Simulation summary

Compound & Case & Functional & Remark & Result \\
\hline
H adsorbed on clean Ge(100)-p(2×2) with tilted dimers, 12.5 atoms/nm² & 1.28 nm² supercell & r2SCAN+rVV10 & a rebuilt layer, which a real surface needn't reach; from a provisional projection & mean ICOHP of the intact back bonds to Ge before the modification (surface Ge bonded to 1 H of the added atoms) -4.96 eV; mean ICOHP of the intact back bonds to Ge after the modification (surface Ge bonded to 1 H of the added atoms) -5.23 eV \\
Si$_{0.5}$Ge$_{0.5}$(100)-(2×1), with one H on each dimer atom, after adsorbing 4.9 HF per nm² & 1.23 nm² supercell & r2SCAN+rVV10 & a rebuilt layer, which a real surface needn't reach; from a provisional projection; one random arrangement of the alloy & mean ICOHP of the intact back bonds to Ge before the modification (lifted surface Si bonded to 3 F of the added atoms) -5.14 eV; mean ICOHP of the intact back bonds to Ge after the modification (lifted surface Si bonded to 3 F of the added atoms) -6.21 eV \\